DFT results

Task: estimate the DFT (r2SCAN) result for hydrogen trapped by the vanadium vacancy in vanadium carbide (VC) (Fm-3m) (H adjacent to 5 V, with C of the host shifted off the regular lattice sites) (remark: run without spin, though r2SCAN would give the crystal moments).
Answer: shortest H-V distance 2.01 Å, distance of H from the nearest ideal C site (a vacated one) 0.18 Å and distance of H from the nearest vacated V site 2.3 Å